Computed values

| compound | case | method | remark | result |
|---|---|---|---|---|
| bare, unpassivated (10-10) AlN | Si atom (bonded to 3 H and N) of intact adsorbed SiH3(NiPr2), coverage 1.08 per nm² | PBEsol ΔSCF on r²SCAN+rVV10 geometries | its lab check passed, but had no case like this; at best metastable, as a reacted form is lower | BE(Si 2p3/2) relative to E_vac of the surface prior to adsorption (single-line experimental calibration) 106.76 eV |
| GaF3(01-12) with one added GaF3 unit | ligand transfer F* + AlCl(CH3)2 → CH3* + AlFCl(CH3), which hands CH3 to the added Ga atom (originally bonded to 6 F), 2.01 nm² cell | transition-state theory on r²SCAN+rVV10 | this method missed its lab check on barriers; a higher saddle may lie on the way; a lower path may exist; the barrier may be largely the molecule's release from another site | log10 of the rate constant (s⁻¹) from the adsorbed state at 150 °C -8.0; log10 of the rate constant (s⁻¹) from the adsorbed state at 250 °C -4.1; log10 of the rate constant (s⁻¹) from the adsorbed state at 350 °C -1.4 |